First-principles data

At the DFT-r2SCAN level, Ba2AgSn intermetallic (P2_1/m) shows a formation energy of -0.53 eV per atom.
According to DFT-r2SCAN, barium rhodium silicide (BaRh6Si4) (P-6m2) has a stiffness coefficient c11 of 287 GPa, a stiffness coefficient c12 of 114 GPa, a stiffness coefficient c13 of 151 GPa, a stiffness coefficient c33 of 282 GPa and a stiffness coefficient c44 of 97.7 GPa.